PET-OMat-S (machine-learned potential) run on δ′-NbN (P63/mmc), +1% biaxial strain in the (11-20) plane, other dimensions held finished: ΔE vs. the undeformed cell = 5.125 meV per atom, ⟨σ_∥⟩ (tension positive) = 7.366 GPa